Q: What does DFT (r2SCAN) give for Mo2GaC MAX phase (No. 194) (+2% uniaxial deformation along [1-100], cell otherwise fixed)?
A: The average nearest-neighbor distance ⟨dNN⟩ is 2.279 Å, the smallest first-neighbour distance of carbon is 2.117 Å and the maximum first-shell bond length around carbon is 2.134 Å.